Calculated properties

| compound | space group | method | remark | formation energy [eV per atom] |
|---|---|---|---|---|
| Al5Sn | Cmmm | PET-MAD-S 1.6 (machine-learned potential) | - | 0.13 |
| Ba₂ClN | R-3m | PET-OMAD-S (machine-learned potential) | - | -1.39 |
| NaIrS2 | R-3m | SCAN | doubtful: it includes the strain energy of another functional's geometry | -0.87 |
| Hf₂Se₂TaTe₆Zr | P1 | LAK | doubtful: it includes the strain energy of another functional's geometry | -0.83 |
| Al₂Ga₃Sc | P-3m1 | MS2 | - | -0.29 |
| C₅Si₄Ti | P3m1 | hybrid DFT (HSE06) | doubtful: it includes the strain energy of another functional's geometry | -0.24 |
| CaLiBi | I4/mmm | DFT (PBEsol) | - | -0.71 |
| In₂Ni₃Sb | P6/mmm | hybrid DFT (HSE06) | doubtful: it includes the strain energy of another functional's geometry | -0.21 |
| Ba₂IP | R3m | DFT (PBEsol) | - | -1.52 |
| MgTi2W | P4/mmm | DFT (r2SCAN) | - | 0.05 |
| Ga₂Ge₂In₂Se₃Te₃ | Amm2 | BEEF-vdW | - | -0.24 |
| AgPtW₆ | Pm-3 | DFT (PBEsol) | - | 0.25 |
| CaPdPtSc₂ | Cmcm | DFT (PBEsol) | - | -0.79 |
| BCCs | P6₃/mmc | DFT (LDA) | doubtful: it includes the strain energy of another functional's geometry | 0.55 |
| BaCd₂LaZn₂ | P-3m1 | BLYP | - | -0.40 |
| Ag₂BeGeS₄ | I-42m | PET-OMAD-S (machine-learned potential) | - | -0.42 |
| HgMgS₂ | I-42d | hybrid DFT (HSE06) | - | -0.91 |
| Be₂HgMgTe₄ | P-42m | DFT (PBEsol) | - | -0.36 |
| Pd₅Sn | C2/m | AM05 | - | -0.38 |
| La₂NaO₂S₄Ta | P1 | r²SCAN+D3(BJ)-ATM | doubtful: it includes the strain energy of another functional's geometry | -2.43 |
| AlRu₃Ta₄ | P4/mmm | DFT (PBEsol) | - | -0.23 |
| AlAs₅In₄ | I-4m2 | DFT (LDA) | - | -0.25 |
| CsLiSe | P-6m2 | DFT (r2SCAN) | - | -1.34 |
| Hf2Ti2N3 | I4/mmm | DFT (PBEsol) | - | -1.66 |